compound & space group & system & method & remark & result \\
\hline
trigonal In6N5P & P3m1, no. 156 & - & PBE+D3(BJ) & - & density of states within about 0.4 eV of the Fermi energy 0.070 states/eV per atom \\
TaNbN2 & C2 & - & GGA-PBE & - & density of states within about 0.4 eV of the Fermi energy 0.090 states/eV per atom; energy relative to the ordered Imm2 structure -0.904 meV atom⁻¹ \\
hexagonal pentaniobium trisilicide & P6_3/mcm, no. 193 & - & GGA-PBEsol & - & density of states within about 0.4 eV of the Fermi energy 0.705 states/eV per atom \\
orthorhombic Si3C2Ge & Cmc2_1, no. 36 & - & PBE+D3 & - & density of states within about 0.4 eV of the Fermi energy 0.171 states/eV per atom \\
rhombohedral Co7Mo3Ti3 & R3m, no. 160 & +1.5% biaxial strain in the (11-20) plane & r²SCAN & - & density of states within about 0.4 eV of the Fermi energy 1.315 states/eV per atom; E_strained − E_unstrained 7.465 meV atom⁻¹; average in-plane stress (tensile positive) 6.156 GPa \\
trigonal Cu8S7Se & P3m1, no. 156 & - & GGA-PBE & - & density of states within about 0.4 eV of the Fermi energy 0.710 states/eV per atom \\
monoclinic NiCoSi4 & C2/m, no. 12 & -4.5% biaxial strain in the (010) plane & r²SCAN & - & density of states within about 0.4 eV of the Fermi energy 0.181 states/eV per atom \\
rhombohedral TaHfAl4C5 & R3m, no. 160 & - & GGA-PBE & - & density of states within about 0.4 eV of the Fermi energy 0.176 states/eV per atom \\
monoclinic Ir3TiO8 & C2/m, no. 12 & at 5 GPa & GGA-PBE & - & density of states within about 0.4 eV of the Fermi energy 0.402 states/eV per atom \\
monoclinic In2Co & C2/c, no. 15 & - & GGA-PBE & doubtful & density of states within about 0.4 eV of the Fermi energy 0.815 states/eV per atom \\
Zr4Ni4GeSi3 & Pm & - & LDA (VWN) & - & density of states within about 0.4 eV of the Fermi energy 0.487 states/eV per atom \\
monoclinic Ti8Si5Ge3 & P2/m, no. 10 & - & GGA-PBEsol & - & density of states within about 0.4 eV of the Fermi energy 0.577 states/eV per atom \\